the (10-10) AuCuSn2 surface (space group P-3m1) (7.3-Å-thick slab) was studied in PET-OMat-S (machine-learned potential), where its E_surf equals 0.60 J/m^2.
the (001) W2MoSi6 surface (space group C222) (13.2-Å-thick slab) was studied in PBE (remark: doubtful: it includes the strain energy of another functional's geometry), where its E_surf equals 1.98 J/m^2.
the (110) La2AuZn surface (space group P4/mmm) (5.4-Å-thick slab) was studied in PBE, where its E_surf equals 0.80 J/m^2.
Within PET-MAD-S 1.6 (machine-learned potential), the (11-20) ordered In0.5Al0.5Sb surface (space group R3m) (6.7-Å-thick slab) is found to have an E_surf of 0.55 J/m^2.
Within SevenNet-l3i5 (machine-learned potential), the (11-20) surface of In2AsSb (space group P3m1) (9.1 Å film) is found to have an E_surf of 0.29 J/m^2.
Within RPBE, the (0001) AuAg3 surface (space group P6_3/mmc) (4.7-Å-thick slab) (remark: doubtful: it includes the strain energy of another functional's geometry) is found to have an E_surf of 0.40 J/m^2.
Within PET-OMat-S (machine-learned potential), the (100) ScCu2PS2 surface (space group I4/mmm) (7.3-Å-thick slab) is found to have an E_surf of 0.64 J/m^2.
The (010) surface of CrFeAs2 (space group Pmc21) (6.0 Å film) was studied in PBEsol, where its E_surf equals 2.01 J/m^2.
the (001) rock-salt AgCl surface (5.4-Å-thick slab) was studied in MACE-MPA-0+D3(BJ) (machine-learned potential), where its E_surf equals 0.35 J/m^2.
Within PBE, the (001) CsCNO surface (space group Pnma) (11.2-Å-thick slab) (remark: doubtful: it includes the strain energy of another functional's geometry) is found to have an E_surf of 0.09 J/m^2.
Within PBE, the (100) surface of Ag3In (space group C2/m) (5.0 Å film) is found to have an E_surf of 0.58 J/m^2.
Within MACE-MPA-0+D3(BJ) (machine-learned potential), the (100) γ-P3N5 surface (3.9-Å-thick slab) is found to have an E_surf of 2.39 J/m^2.
Within AM05, the (10-10) MgIn5 surface (space group P-62m) (20.2-Å-thick slab) (remark: doubtful: it includes the strain energy of another functional's geometry) is found to have an E_surf of 0.44 J/m^2.
Within PBEsol, the (001) cubic SnO2 surface (space group Pa-3) (5.1-Å-thick slab) is found to have an E_surf of 1.47 J/m^2.
the (010) PdPTe surface (space group Cm) (9.1-Å-thick slab) was studied in LDA, where its E_surf equals 0.84 J/m^2.
Within r2SCAN, the (100) GaAl2As3 surface (space group I-4m2) (4.0-Å-thick slab) (remark: doubtful: it includes the strain energy of another functional's geometry) is found to have an E_surf of 0.66 J/m^2.
The (10-10) surface of Lu (space group P63/mmc) (15.2 Å film) was studied in SevenNet-l3i5 (machine-learned potential), where its E_surf equals 0.71 J/m^2.
Within r2SCAN, the (100) AuTlSe2 surface (space group I-4m2) (9.2-Å-thick slab) is found to have an E_surf of 0.01 J/m^2.
the (11-20) SnSi2CGe2 surface (space group P3m1) (7.5-Å-thick slab) was studied in LDA, where its E_surf equals 1.27 J/m^2.
Within PBE, the (100) PdNiGeSi surface (space group Pmn2_1) (6.8-Å-thick slab) is found to have an E_surf of 1.30 J/m^2.
the (111) La3Ga surface (space group Pm-3m) (5.7-Å-thick slab) was studied in MACE-MPA-0 (machine-learned potential), where its E_surf equals 0.58 J/m^2.
Within PBE, the (110) cubic BaCl2 surface (space group Fm-3m) (15.5-Å-thick slab) is found to have an E_surf of 0.25 J/m^2.
the (100) La3Pb7 surface (space group Cmmm) (9.5-Å-thick slab) was studied in r2SCAN, where its E_surf equals 0.67 J/m^2.
the (11-20) Cs4RhCuC4 surface (space group P-3m1) (11.2-Å-thick slab) was studied in PBEsol, where its E_surf equals 0.25 J/m^2.